Within r²SCAN, a Ga atom (bonded to 4 O; 3.94 Å from the defect) at interstitial H (charge -1; as a hydroxyl; nearest metals Zn at 2.6 Å, In at 2.8 Å, Ga at 2.9 Å, Ga at 2.9 Å and In at 3.1 Å) in low-density amorphous InGaZnO4 (5.53 g/cm³) (remark: not checked against measurements; a learned potential made the glass; it may ionize in a larger cell; metals trap two of the electrons, and in HSE06 such forms are almost never as stable as charge +1; without the cell's charged background, about 0.2 eV higher per unit of positive charge; with the core hole its sign may differ) is found to have an initial-state Ga 1s core-level shift (CLS) from the mean Ga binding energy in the defect-free film of -0.09 eV and an initial-state Ga 1s core-level binding energy shift relative to the same atom in the defect-free structure of -0.08 eV.